Computed values

compound & system & theory & result \\
\hline
normal spinel MgAl$_{2}$O$_{4}$ & W$_{Mg}$ & r2SCAN & Q$_{Bader}$(W), q = +4 3.03 e; Q$_{Bader}$(W), q = +3 2.69 e; Q$_{Bader}$(W), q = +2 2.33 e; Q$_{Bader}$(W), q = +1 1.84 e; Q$_{Bader}$(W), q = 0 1.35 e; Q$_{Bader}$(W), q = -2 0.16 e \\
rutile MgF$_{2}$ & W$_{i}$ & r2SCAN & Q$_{Bader}$(W), q = +5 3.15 e; Q$_{Bader}$(W), q = +4 2.69 e; Q$_{Bader}$(W), q = +3 2.16 e; Q$_{Bader}$(W), q = +2 1.44 e; Q$_{Bader}$(W), q = +1 0.80 e; Q$_{Bader}$(W), q = 0 0.16 e \\